Calculated properties

| Formula | Symmetry | System | Theory | Remark | Isotropic ¹⁷O hyperfine coupling a [MHz] | Axial ¹⁷O hyperfine coupling b (A∥ = a + 2b) [MHz] | Quadrupole coupling eQVzz/h of ¹⁷O [MHz] | Net spin on the atom (in its Voronoi cell) [electrons] |
|---|---|---|---|---|---|---|---|---|
| baddeleyite-type hafnium oxide | - | tungsten dopant on a hafnium site next to a silicon dopant on a hafnium site (W_Hf–Si_Hf), charge +1, spin 1/2, about C1 symmetry, nucleus: O with 1 W at 2.00 Å and 2 Hf at 2.07 to 2.15 Å, 2.0 Å from the atom with the most spin | PBEsol on HSE06 geometries | - | 2.14 | -4.98 | -2.72 | 0.045 |
| corundum (alumina) | - | hydrogen interstitial defect next to a calcium dopant on an aluminum site (H_i–Ca_Al), charge +1, spin 1/2, about C1 symmetry, nucleus: O with 4 Al at 1.86 to 1.99 Å, 2.58 Å from the atom with the most spin | DD-PBE0 on HSE06 geometries | - | -4.16 | -4.48 | 2.24 | 0.023 |
| ordered Hf0.5Zr0.5O2 | Pc | magnesium dopant on a hafnium site next to a carbon dopant on an oxygen site (Mg_Hf–C_O), polar orthorhombic phase, Hf and Zr in alternate (001) planes, charge -1, spin 1/2, on the O site with 2 Hf and 1 Zr at a mean 2.11 Å, about C1 symmetry, nucleus: O with 2 Hf at 2.06 to 2.38 Å and 2 Zr at 2.14 to 2.18 Å, 2.51 Å from the atom with the most spin | DD-PBE0 on HSE06 geometries | - | -27.4 | -5.61 | -1.20 | 0.043 |
| monoclinic ZrO2 | P21/c | Ir on Zr's site, charge +1, spin 1, about C1 symmetry, nucleus: O with 1 Ir at 1.98 Å and 3 Zr at 2.22 to 2.39 Å, 1.98 Å from the atom with the most spin | PBEsol on HSE06 geometries | the ground state is unsure | -3.77 | 6.20 | -3.56 | 0.155 |